DFT results

diffusion of subsurface H toward the Cu(100) surface, the most weakly bound atom of an adsorbed layer of 15.4 H atoms/nm² (9 per cell), with the others left on the surface, from its most stable site 2.15 to 4.3 Å deep to that up to 2.15 Å deep by r2SCAN+rVV10 on rescaled rev-vdW-DF2 geometries (remark: not checked against measurements; metastable, as a structure with another adatom moved lies lower; the saddle leads to a state with another adatom moved) -> E_a (overall, without ZPE) 0.29 eV
bare α-quartz SiO2(0001) closed by siloxane bridges, etch step (*O)3SiF + HF(g) + HF(g) → (*O)2SiF2 + *OH + HF(g) (HF breaking the Si-O back bond, with a second HF as the proton's relay; once the site has reacted with 1 HF), 1.44 nm² cell by rev-vdW-DF2//r2SCAN+rVV10 (remark: r2SCAN+rVV10 missed its lab check on barriers; a better way to the gas may need less) -> largest forward energy span between any two states of the reaction profile, including desorption 0.86 eV